Simulation summary

otherwise bare Si(001)-(2×1) with one Ge atom immediately beneath the site, reaction PH2* → PH* + H* (decomposition of an adsorbed fragment; the group's H moves to a surface Si atom that is two bonds from its site, and its P atom bonds to a surface Si atom that is bonded to its site) at the two atoms of one dimer (Si-PH2 and Si-H), 2.36 nm² supercell by r2SCAN+rVV10 (remark: a bare dimer is flat rather than buckled in some state) → length of the new H-Si bond in the product 1.49 Å, length of the new P-Si bond in the product 2.27 Å
otherwise clean Si(001)-2×1 under +3.0% in-plane strain, reaction SiH2Cl* → SiHCl* + H* (decomposition of an adsorbed fragment; the group's H moves to a surface Si atom that is three or more bonds from its site, and its Si atom bonds to a surface Si atom that is two bonds from its site) at the two atoms of one dimer (Si-SiH2Cl and Si-Cl), 2.51 nm² supercell by r2SCAN+rVV10 (remark: a bare dimer is flat rather than buckled in some state; on this stretched face a flat dimer may be lower) → length of the new H-Si bond in the product 1.49 Å, length of the new Si-Si bond in the product 2.41 Å